- Mn6InSnC2 (space group P4/mmm): DFT (PBEsol) formation energy -0.1 eV atom⁻¹
- Sn2Si4CGe5 (space group P3m1): PET-OMat-S (machine-learned potential) formation energy 0.3 eV atom⁻¹
- W6AlSi (space group Pm-3): DFT-LDA (remark: doubtful: it includes the strain energy of another functional's geometry) formation energy -0.1 eV atom⁻¹
- Na6CSe (space group P-6m2): PBE+D3(BJ) (remark: doubtful: it includes the strain energy of another functional's geometry) formation energy 0.1 eV atom⁻¹
- Nb4C3N (space group Pm-3m): SevenNet-0 (machine-learned potential) formation energy -0.7 eV atom⁻¹
- Pd2IrNiGe2 (space group P-6m2): DFT (PBE) (remark: doubtful: it includes the strain energy of another functional's geometry) formation energy -0.3 eV atom⁻¹
- CaLaLi4Ge4 (space group C2/m): PET-OMAD-S (machine-learned potential) formation energy -0.6 eV atom⁻¹
- Mg2CdPI2Cl (space group P4/mmm): DFT (PBE) formation energy -0.7 eV atom⁻¹